1. Si–O bond cleavage in Si(OH)₃-OGa(OH)₂(H₂O) (gallium silicate cluster model) by HF in aqueous solution, 3 additional explicit water molecules, 1 M etchant, associative mechanism: PBE0-D3(BJ)/SMD//B3LYP-D4 (remark: this method missed its lab check; includes the metal's uptake of water; the metal may hold too few waters; forms with a further bridge, which can be much lower, were left out) ΔG of the product complex vs. separated reactants (25 °C) -17.7 kJ mol⁻¹
2. monoclinic HfO₂ (space group P2₁/c), Cd_Hf center, total spin moment of 1 μB in the -1 charge state and 0 μB in the -2 charge state: DD-r2SCAN (remark: one charge is never the lowest (negative U); the host also self-traps holes; such barriers missed their lab check, and real ones can be far lower) Marcus activation energy for hole capture by the defect in charge state -2 0.03 eV
3. an adlayer of CN on N-terminated ε-TaN(10-11), 1.12 nm² cell: optB88-vdW//rev-vdW-DF2 (remark: not checked against measurements) Ē_f per adsorbate (θ = 10.7 nm⁻², zero of energy: CH₄(g), NH₃(g), H₂(g)) 2.23 eV
4. gas-phase reaction Ga(OEt)3 → Ga(OH)(OEt)2 + C2H4: ωB97M(2)//PBE0-D3(BJ) (remark: not checked against measurements) molar enthalpy of reaction, Δ_rH_m, at 298 K 54.0 kJ mol⁻¹